Computed values

PBE+D3(BJ) predicts that a nanosheet of trigonal MoSSe in P-3m1 (2L) has a cleavage energy E$_{cl}$ of 0.56 J m-2.

DFT-LDA predicts that a sheet of MoSeTe in P63mc (4 layers) has a cleavage energy E$_{cl}$ of 0.34 J m-2.

PET-OMAD-S+D3(BJ) (machine-learned potential) predicts that a nanosheet of orthorhombic ordered WS$_{0.5}$Se$_{1.5}$ in Pmn2$_1$ (1L) has a cleavage energy E$_{cl}$ of 0.91 J m-2.

DFT-LDA predicts that a nanosheet of CdI2-type GeI$_2$ (4L) has a cleavage energy E$_{cl}$ of 0.15 J m-2.

DFT-LDA predicts that a sheet of Ga2TeSe in P63mc (1 layer) has a cleavage energy E$_{cl}$ of 0.16 J m-2.

PET-OMat-S+D3(BJ) (machine-learned potential) gives a nanosheet of monoclinic AuAsP$_2$Se$_7$ in C2 (2L) a cleavage energy E$_{cl}$ of 0.38 J m-2.

rVV10 predicts that a nanosheet of rhombohedral PbSiCTe in R3m (1L) has a cleavage energy E$_{cl}$ of 0.27 J m-2.

r2SCAN+D3(BJ) predicts that a nanosheet of rhombohedral TaSnTiS$_6$ in R3 (1L) has a cleavage energy E$_{cl}$ of 0.35 J m-2.

MACE-MPA-0+D3(BJ) (machine-learned potential) predicts that a sheet of WSSe in Cm (2 layers) has a cleavage energy E$_{cl}$ of 0.52 J m-2.

PBE+D3(BJ) predicts that a sheet of WMoTe4 in Pmn21 (1 layer) has a cleavage energy E$_{cl}$ of 0.57 J m-2.

PET-OMat-S+D3(BJ) (machine-learned potential) predicts that a nanosheet of monoclinic ordered Hf$_{0.5}$Zr$_{0.5}$Se$_2$ in C2/m (2L) has a cleavage energy E$_{cl}$ of 0.46 J m-2.

PBE+D3(BJ) predicts that a sheet of CdI2 in R-3m (3 layers) has a cleavage energy E$_{cl}$ of 0.23 J m-2.

DFT-LDA gives a nanosheet of trigonal ordered InTe$_{0.5}$Se$_{0.5}$ in P3m1 (3L) a cleavage energy E$_{cl}$ of 0.17 J m-2.

rev-vdW-DF2 gives a nanosheet of trigonal ScGe$_2$SbSe$_5$ in P3m1 (1L) a cleavage energy E$_{cl}$ of 0.38 J m-2.

PBE+D3(BJ) gives a nanosheet of monoclinic ordered In$_{0.5}$GaAl$_{0.5}$S$_3$ in Cm (2L) a cleavage energy E$_{cl}$ of 0.55 J m-2.

r2SCAN+rVV10 gives a nanosheet of orthorhombic Al$_2$CrMnO$_4$Cl$_4$ in Fmm2 (2L) a cleavage energy E$_{cl}$ of 0.25 J m-2.